Calculated properties

Task: estimate the RPBE//rev-vdW-DF2 result for CH3CCHC(C)O adsorbed on Mo(321) (remark: the same calculation in rev-vdW-DF2 missed its lab check).
Answer: formation energy (against CH4(g), H2O(g) and H2(g)) 5.29 eV

Task: estimate the HSE06-D3//r²SCAN+rVV10 result for acetone adsorbed on hydroxylated monoclinic HfO2(-111), with 2.3 terminal OH and 2.3 bridging OH per nm² (coverage 0.76 per nm², intact) (remark: not checked against measurements; a bond of the surface opens).
Answer: adsorption energy (negative if bound) -1.30 eV

Task: estimate the r2SCAN meta-GGA result for an O atom (bonded to 1 In, 1 Ga and 1 Zn; 3.73 Å from the defect) at an O vacancy holding two H (charge 0; as two H on metals; the missing O was bonded to 2 Ga and 1 Zn; nearest metals Zn at 1.8 Å, Ga at 2.0 Å, Ga at 2.2 Å, In at 3.6 Å and Zn at 3.7 Å) in amorphous phase of InGaZnO₄ (270 K/ps quench) (remark: such values missed their lab check; a learned potential made the glass; includes a lasting rearrangement of the glass).
Answer: quadrupole coupling C_Q of ¹⁷O 5.03 MHz and field-gradient asymmetry η 0.65

Q: What does r²SCAN+rVV10 give for single Rh atom on S-deficient freestanding monolayer 1T-TiS₂, one S atom removed from the top surface (where it lands from below)?
A: The Bader charge of Rh is -0.18 e, the shortest Rh-S distance is 2.21 Å and the shortest Rh-Ti distance is 2.64 Å.

Q: What does PBEsol ΔSCF on r²SCAN+rVV10 geometries give for a B atom (in BCl2; bonded to 2 Cl, and to O of the surface) of reacted BCl3 (split into BCl2 (on O) and Cl (on Al)) on amorphous Al₂O₃ with 7.2 F atoms/nm² (coverage 0.90 per nm²) (remark: not checked against measurements; one small patch, and a learned potential made the glass; the surface is metastable, as it has a lower form; other products may be lower)?
A: The core-level B 1s binding-energy shift (relative to B bonded to 3 Cl in gaseous BCl3) is -0.80 eV.

Q: What does ωB97M-V//ωB97X-D3(BJ) give for the metathesis reaction MoO₂I₂ + Al(CH₃)₃ → MoO₂(CH₃)I + Al(CH₃)₂I in the gas phase (remark: not checked against measurements)?
A: The activation enthalpy at 298 K (from separated reactants, singlet path) is -32.3 kJ/mol.

Q: What does r2SCAN meta-GGA give for an interstitial Tl impurity in hydrogenated silicon carbonitride dielectric (amorphous SiCN:H, [H] = 39 at.%) (charge +3, mean over cells' lowest sites) (remark: the glass is a bond-switching model)?
A: The Bader charge of Tl is 0.77 e and the net spin moment is 0 μB.

Task: estimate the DFT (PBEsol) result for LaPd (Cmcm) (remark: not checked against measurements).
Answer: ballistic conductance per area (across the (001) plane) 0.733 ×10¹⁵ S/m², ballistic conductance per area (across the (100) plane) 0.561 ×10¹⁵ S/m², ballistic conductance per area (across the (010) plane) 0.515 ×10¹⁵ S/m², ballistic conductance per area (across the (110) plane) 0.571 ×10¹⁵ S/m², ballistic conductance per area (across the (101) plane) 0.679 ×10¹⁵ S/m² and ballistic conductance per area (across the (011) plane) 0.698 ×10¹⁵ S/m²

Q: What does HSE06-D3(BJ)//r²SCAN+rVV10 give for the etch step (*O)2SiF2 + HF(g) + HF(g) → (*O)SiF3 + *OH + HF(g) (HF breaking the Si-O back bond, with a second HF as the proton's relay; once the site has reacted with 1 HF) on α-cristobalite SiO₂(101) with a surface fluorine density of 4.9 nm⁻² (1.63 nm² cell) (remark: r2SCAN+rVV10 missed its lab check on barriers)?
A: The activation barrier (from the adsorbed state) is 1.00 eV, the transition-state energy (relative to the separated reactants) is 0.44 eV and the reverse barrier (from the adsorbed products) is 0.79 eV.

Q: What does ωB97M-V//ωB97X-D3(BJ) give for gaseous NbOF2⁻ (singlet, anion of: difluorooxoniobium)?
A: The electronic energy of the triplet relative to the singlet is 0.25 eV.

Task: estimate the r2SCAN meta-GGA result for an O atom (bonded to 1 Ga and 3 Zn; 2.99 Å from the defect) at an O vacancy holding two H (charge 0; as two H on metals; the missing O was bonded to 4 Zn; nearest metals Zn at 1.7 Å, Zn at 1.8 Å, Zn at 2.8 Å, Zn at 2.9 Å and Zn at 3.7 Å) in amorphous oxide of Ga and Zn in the atomic ratio 1:5 (remark: such values missed their lab check; a learned potential made the glass).
Answer: quadrupole coupling C_Q of ¹⁷O -2.98 MHz and field-gradient asymmetry η 0.17

Task: estimate the scalar-relativistic LDA result for a neutral Xe atom interacting with a neutral Ba atom in vacuum (lowest electronic state found, relative to the separate atoms) (remark: not checked against measurements).
Answer: interaction energy (0.8 Å apart) 808.4 eV, interaction energy (0.9 Å apart) 525.6 eV, interaction energy (1 Å apart) 350.5 eV, interaction energy (1.1 Å apart) 242.6 eV, interaction energy (1.2 Å apart) 172.8 eV and interaction energy (1.3 Å apart) 125.3 eV

Task: estimate the r²SCAN+rVV10 result for antipolar orthorhombic (Pbca) ZrO2 with Mg on 3.12% of the cation sites and compensating vacancies on 1.56% of the O sites (clamped to the polar phase's (111) plane at +3% biaxial strain, in its own lowest orientation, one quasi-random Zr31MgO63 cell).
Answer: mean Bader charge of Mg 1.77 e, mean Bader charge of Zr 2.69 e and mean Bader charge of O -1.35 e

Task: estimate the ωB97M-V//ωB97X-D3(BJ) result for the gas-phase dissociation ScCl2(NEtMe) → ScCl2 + NEtMe (remark: not checked against measurements).
Answer: bond dissociation energy at 0 K 3.78 eV

Q: What does r2SCAN meta-GGA give for tetragonal (P42/nmc) Hf0.5Zr0.5O2 with La on 6.25% of the cation sites and F on 3.12% of the anion sites (stress-free, one quasi-random Hf15Zr15La2O62F2 cell) (remark: not checked against measurements; the tetragonal cell has distorted in this method)?
A: The shortest edge of the pseudocubic cell is 5.132 Å, the middle edge of the pseudocubic cell is 5.144 Å and the longest edge of the pseudocubic cell is 5.261 Å.

Task: estimate the r²SCAN ΔSCF on r²SCAN+rVV10 geometries result for a C atom (in C2H6Al; bonded to 3 H and Al; one of 2 alike) of reacted AlMe3 (split into C2H6AlCl (with Cl from the slab, with no bond to the surface) and CH3 (on Si)) on Si(111), with one Cl on each top Si atom (coverage 0.87 per nm²) (remark: its lab check passed, but had no case like this; other products may be lower).
Answer: core-level C 1s binding energy (from the vacuum level of the adsorbate-free surface, calibrated to one measured line) 288.69 eV

Task: estimate the PBE0-D3(BJ) result for gaseous V(NtBu)(NEt2)3.
Answer: dipole moment 0.41 D, HOMO energy -5.66 eV, computed HOMO-LUMO gap 4.79 eV, zero-point energy 1429.5 kJ/mol, standard entropy at 298 K 772 J/(mol K) and harmonic wavenumber of the strongest infrared band 1312 cm-1

Task: estimate the r²SCAN+rVV10 result for Si(CH3)3Cl/Cu₂O(111) (clean surface) (coverage 0.81 per nm², intact) (remark: at best metastable, as a reacted form is lower in r2SCAN+rVV10).
Answer: shortest bond from adsorbate Cl to surface Cu 2.21 Å, largest change in Si-Cl bond length on adsorption 0.081 Å and largest change in Si-C bond length on adsorption -0.013 Å

Task: estimate the RPBE//r²SCAN+rVV10 result for the reaction SiH2(g) + H* → SiH3* (insertion in a surface bond) at a surface Si atom on H-terminated 4H-SiC(0001) (0.98 nm² cell) (remark: not checked against measurements; a structure isn't fully relaxed).
Answer: reaction energy (from the separated reactants to the product) -0.31 eV

Q: What does DFT (PBEsol) give for tetragonal (P42/nmc) HfO2 with Nb on 6.25% of the cation sites and N on 3.12% of the anion sites (stress-free, one quasi-random Hf30Nb2O62N2 cell) (remark: not checked against measurements; the tetragonal cell has distorted in this method)?
A: The shortest edge of the pseudocubic cell is 5.049 Å, the middle edge of the pseudocubic cell is 5.080 Å and the longest edge of the pseudocubic cell is 5.177 Å.

Task: estimate the HSE06 hybrid DFT result for Si-site Al (Al(Si)) in β-Si₃N₄ (P6₃/m) (charge 0, spin 1/2, about Cs symmetry, nucleus: N with 2 Si at 1.77 Å and 1 Al at 1.91 Å, with the most spin).
Answer: isotropic ¹⁴N hyperfine coupling a 24.4 MHz, axial ¹⁴N hyperfine coupling b (A∥ = a + 2b) 34.0 MHz, quadrupole coupling eQVzz/h of ¹⁴N 3.93 MHz, field-gradient asymmetry η 0.51, net spin on the atom (in its Voronoi cell) 0.685 electrons and net s spin on the atom (in its PAW sphere) 0.018 electrons

Task: estimate the LAK + Boltzmann transport with a constant mean free path result for pyrite-type CuTe₂ (r2SCAN structure) (remark: not checked against measurements).
Answer: transverse orbital magnetoresistance Δρ/ρ (averaged over three axes, with field times mean free path at 100 T nm) 1.6 %, transverse orbital magnetoresistance Δρ/ρ (averaged over three axes, with field times mean free path at 1000 T nm) 47 %, longitudinal orbital magnetoresistance Δρ/ρ (averaged over three axes, with field times mean free path at 100 T nm) 0.88 % and longitudinal orbital magnetoresistance Δρ/ρ (averaged over three axes, with field times mean free path at 1000 T nm) 11 %

Task: estimate the HSE06 hybrid DFT result for wurtzite GaN with Li on 2.08% of the cation sites and Zr on 4.17% of the cation sites (stress-free, one quasi-random Ga45Zr2LiN48 cell, single domain) (remark: not checked against measurements).
Answer: elastic constant C11 343 GPa, elastic constant C12 131 GPa, elastic constant C13 101 GPa, elastic constant C33 359 GPa and elastic constant C44 94 GPa

Q: What does CCSD(T)//ωB97X-D3(BJ) give for the gas-phase ion-pair formation e⁻ + NbH5 → NbH4⁺ (rearranged) + H⁻ + e⁻ (remark: not checked against measurements)?
A: The thermochemical threshold energy at 0 K is 9.44 eV.

Q: What does BEEF-vdW on rev-vdW-DF2 geometries give for an ordered monolayer of the alcohol C12H26O (R-OH → RO* + H*, R = dodecyl, H* on a surface anion) on adsorbate-free anatase TiO₂(101) (3.45 molecules per nm², 2 per cell) (remark: not checked against measurements; protons moved, so the layer isn't quite the equation's product)?
A: The reaction energy per molecule (from the uncoated surface and the gas, negative if favourable) is -1.55 eV.

Task: estimate the B2GP-PLYP-D3(BJ)//ωB97X-D3(BJ) result for gaseous As(iPr)Cl2 (name: dichloro(isopropyl)arsine) (remark: not checked against measurements).
Answer: adiabatic ionization energy 8.99 eV, adiabatic electron affinity 1.40 eV and anion vertical detachment energy 3.30 eV

Q: What does RPBE//rev-vdW-DF2 give for atomic chlorine on Ni-terminated delta-Ni₂Si(100) (axes b < a < c) (1.05 nm² cell) (remark: not checked against measurements; the surface itself rearranges; at best metastable in rev-vdW-DF2)?
A: The mean formation energy per adsorbate (11.5 per nm², against Cl2(g)) is -0.81 eV and the mean formation energy per adsorbate (12.4 per nm², against Cl2(g)) is -0.61 eV.

Task: estimate the r²SCAN+rVV10 result for antipolar orthorhombic (Pbca) ZrO2 with Ge on 12.5% of the cation sites, with the dopants filling adjacent cation planes in turn, normal to the polar phase's c axis (stress-free, Zr28Ge4O64 cell).
Answer: mean Bader charge of Ge 2.51 e, mean Bader charge of Zr 2.69 e and mean Bader charge of O -1.33 e

Task: estimate the B2GP-PLYP-D3(BJ)//ωB97X-D3(BJ) result for gaseous HfCl3(O2CH) (name: trichloro(formato)hafnium) (remark: not checked against measurements).
Answer: vertical ionization energy 11.53 eV, adiabatic ionization energy 10.60 eV, vertical electron affinity 0.46 eV, adiabatic electron affinity 0.95 eV and anion vertical detachment energy 2.46 eV

Q: What does LAK on r²SCAN geometries give for a Zn atom (bonded to 4 O; 3.00 Å from the defect) at interstitial H (charge -1; as H on metal; nearest metals Zn at 1.7 Å, Zn at 1.7 Å, In at 2.7 Å, In at 3.0 Å and Zn at 3.0 Å) in amorphous oxide of In and Zn in the atomic ratio 1:5 (remark: such values missed their lab check; a learned potential made the glass; usually not the lowest form at this charge)?
A: The quadrupole coupling C_Q of ⁶⁷Zn is 17.6 MHz.

Task: estimate the r²SCAN+rVV10 result for a single Co atom adsorbed at the B step edge (triangular microfacet) of Al(111) (remark: this method missed its lab check on metal adatoms; the adatom is metastable, as it's lower once it enters or rearranges the surface).
Answer: adsorption energy at the step's foot, from the free atom (negative if bound) -4.320 eV

Task: estimate the rev-vdW-DF2 result for the cleavage of adsorbed CCCC into CCC* and C* at the γ-TiAl(110) surface terminated by Al atoms (remark: not checked against measurements).
Answer: reaction energy (each species adsorbed separately) -0.66 eV